CaBe2Ge2-type LaNi2As2 | DFT-r2SCAN | one-dimensional r.m.s. amplitude of vibration of lanthanum atoms at 298 K: 0.075 Å | one-dimensional r.m.s. amplitude of vibration of nickel atoms at 298 K: 0.105 Å | one-dimensional r.m.s. amplitude of vibration of arsenic atoms at 298 K: 0.079 Å